Crystal, Space group, System, Functional, Result
TlBC4N4, I41/a, (114) surface, r²SCAN+rVV10, E_surf 0.2 J m⁻²
Bi2In4S9, "P21/m, #11", -, HSE06 with spin-orbit coupling, "Eg,dir − Eg (HSE06+SOC) 0.05 eV; HSE06 band gap reduction due to spin-orbit coupling 0.30 eV"
InGaAl2O6, "C2/c, #15", -, r²SCAN+rVV10, total magnetic moment per atom 0.0 μ_B/atom
Sr4SnAs4, "P-43n, #218", -, r²SCAN+rVV10, total magnetic moment per atom 0.0 μ_B/atom
NdTa3O9, "P21/m, #11", -, r²SCAN, density 8.24 g/cm³; decomposition energy (negative if stable) -6 meV/atom
(2 1 0) CsCl-type TaMo surface, -, -, r²SCAN+rVV10, E_surf 3.6 J m⁻²
ErCuW2O8, "P2/c, #13", -, r²SCAN, density 8.37 g/cm³; decomposition energy (negative if stable) 8 meV/atom
Hf4CoN2, "Cmcm, #63", "V(N)^{×}, N-rich regime", r²SCAN, E_form 4.3 eV